formula; symmetry; case; functional; remark; result
adsorbed Si3H8 → adsorbed SiH3SiHSiH3 + adsorbed H on Co/Si-terminated CoSi(100) bearing 1.3 iPr-amd ligands per nm²; -; 1.56 nm² cell, iPr-amd: N,N'-diisopropylacetamidinate; harmonic transition-state theory on rev-vdW-DF2; this method missed its lab check on clean surfaces' barriers; "log10 of the reverse rate constant in s⁻¹ at 300 °C, per site at unit coverages 12.5; log₁₀ of the reaction probability per gas-surface collision at 300 °C, without blocking by the layer 0.0"
monoclinic IGZO; P2/m; W replacing In, Ga and Zn ordered in rows, charge +2, spin 1/2, on the In site with 6 O at a mean 2.19 Å, about Ci symmetry, nucleus: In with 6 O at 2.13 to 2.29 Å, 3.35 Å from the atom with the most spin, mean of 2 alike; HSE; "sensitive to the k-mesh; the isotropic part lacks core polarization"; "smallest-magnitude principal value of the ¹¹⁵In hyperfine tensor 363 MHz; A(¹¹⁵In) principal value (second largest in magnitude) 365 MHz; largest-magnitude principal component of the indium-115 hyperfine interaction 380 MHz"
Mo(110)/m-HfO2(010)/Mo(110) MIM structure with 5.6 added oxygen atoms per nm²; -; "O atom (bonded to 2 Hf at 2.08 Å and 2 Mo at 2.27 to 2.41 Å; 2.4 Å from the defect's centre; 1.9 Å into the monoclinic HfO2(010) from the electrode's outer plane) at an O vacancy (4.3 Å into the monoclinic HfO2(010) from the electrode's outer plane) in a stack"; r2SCAN ΔSCF; "atoms' shifts narrowly missed their lab check; one small model of the interface; a lower structure may be missing; the oxide's binding energies are probably too high"; O 1s BE (vs. EF, calibrated to one measured line) 530.82 eV
In-doped polar orthorhombic ZrO2 (Pca2₁) with In on 6.25% of cation sites and charge-compensating vacancies on 1.56% of O sites; -; (111) thin film, in-plane biaxial strain 0%, one Zr30In2O63 quasirandom supercell, homogeneous ferroelectric switching along the polar/spacer layer-exchange path; r²SCAN; not checked against measurements; "ferroelectric switching energy barrier 34.5 meV per formula unit; energy of the switched state relative to the initial state, with the dopant sites unchanged 9.5 meV per formula unit; spontaneous polarization Ps (half the switched charge along c) 47.7 μC/cm²"